Computed values

2H-MoS2 [P63/mmc], carriers: electrons by PBEsol, with HSE06's band energies => share of electron resistivity from LA and TA phonon scattering (nearest 5%) 25 %, electron density-of-states effective mass (HSE06) 2.35 m0
hexagonal La<sub>2</sub>O<sub>3</sub>, carriers: electrons by PBEsol, with HSE06's band energies => share of electron resistivity from LA and TA phonon scattering (nearest 5%) 0.00 %, electron density-of-states effective mass (HSE06) 1.89 m0
rhombohedral Ga<sub>3</sub>ScO<sub>6</sub> [R3, no. 146], carriers: electrons by PBEsol, with HSE06's band energies => share of electron resistivity from LA and TA phonon scattering (nearest 5%) 5 %, electron density-of-states effective mass (HSE06) 0.33 m0
trigonal Cd<sub>2</sub>MgPrCsS<sub>5</sub> [P3m1, no. 156], carriers: electrons by PBEsol, with HSE06's band energies => share of electron resistivity from LA and TA phonon scattering (nearest 5%) 0.00 %, electron density-of-states effective mass (HSE06) 0.31 m0
tetragonal PtBeS<sub>2</sub> [P4<sub>2</sub>/mmc, no. 131], carriers: both by PBEsol, with HSE06's band energies => share of electron resistivity from LA and TA phonon scattering (nearest 5%) 5 %, electron density-of-states effective mass (HSE06) 0.84 m0, hole mobility along the highest-mobility axis (full matrix elements) 260 cm²/(V s), hole mobility perpendicular to the c axis in a tetragonal, trigonal or hexagonal crystal 260 cm²/(V s), c-axis hole mobility (tetragonal, trigonal or hexagonal crystal) 70 cm²/(V s), μ(m*<sub>DOS</sub>/m<sub>0</sub>)^(3/2) for holes 220 cm²/(V s)